HISS gives a neutral Ba interstitial in BaMg4Ge3 in P4/mmm (32-atom cell) a DOS within ~0.4 eV of EF of 0.135 states/eV per atom.
PBEsol gives Hf3Ir3Co3Al2In in Imm2 a ΔH_mix relative to HfIrCoAl (F-43m) and HfIrCoIn (F-43m) of 1.554 meV per atom, a Poisson's ratio (Voigt–Reuss–Hill average) of 0.326, a polycrystalline longitudinal elastic wave velocity vl of 4.769 km/s, a polycrystalline shear wave velocity of 2.423 km/s and a Debye temperature ΘD from the average sound velocity of 328.0 K.